First-principles data

| formula | case | functional | weight of the assigned motion in the band [%] |
|---|---|---|---|
| α-cristobalite SiO2(101) with a single-silanol density of 4.9 nm⁻² | band of the bend of OH bonded to Si (mixed with the Si-O stretch of OH bonded to Si; motion of the slab's own bonds; one mode per cell) at the reacting site before the step O-H* + SiH2I2 → O-SiH2I* + HI, 1.6 nm² surface cell | r2SCAN+rVV10 | 61 |